DFT results

largely disordered CaIr on amorphous Al2O3 with 2 O/nm² between them / r2SCAN meta-GGA (remark: a learned potential made the glass) / metal work function after separation from the dielectric: 2.851 eV / unrelaxed W_sep: 3.143 J/m^2
BaTiO₃(110) (P4mm)/Ge₄As₂Te₇(0001) (R3̄m) / r2SCAN+rVV10 with HSE06 band edges / Ev(BaTiO₃) - Ev(Ge₄As₂Te₇): -2.48 eV / Ec(BaTiO₃) - Ec(Ge₄As₂Te₇): 0.64 eV
crystalline Zr3TiN4 on amorphous ZrO2 with 2 O/nm² between them / r2SCAN meta-GGA (remark: a learned potential made the glass; this method failed its lab check) / effective metal work function: 3.925 eV
Al₀.₉₃₇₅Ga₀.₀₆₂₅N/Al₀.₃₁₂₅Ga₀.₆₈₇₅N heterostructure, pseudomorphic on AlN(0001) / HSE06 with spin–orbit coupling (remark: this method failed a lab check: barrier for holes) / Ev(Al₀.₉₃₇₅Ga₀.₀₆₂₅N) - Ev(Al₀.₃₁₂₅Ga₀.₆₈₇₅N): -0.599 eV
TiCu₂Al contact to CdTe(001) / r2SCAN meta-GGA / interfacial energy: 0.98 J/m^2
NiSi(001) (Pnma) on InSe(0001) (P6̄m2) / r2SCAN+rVV10 (remark: this method failed a lab check: work of separation) / work of separation: 0.46 J/m^2
LaCuOSe(102) (P4/nmm) on ZnSb(010) (Pbca) / r2SCAN+rVV10 / work of separation: 0.62 J/m^2 / shortest interatomic distance across the interface: 1.96 Å / interface dipole Δ: -0.84 eV
BiOF(001) (P4/nmm)/Ca₂Ta₂O₇(100) (Fd3̄m) / r2SCAN+rVV10 with HSE06 band edges / Ev(BiOF) - Ev(Ca₂Ta₂O₇): -1.45 eV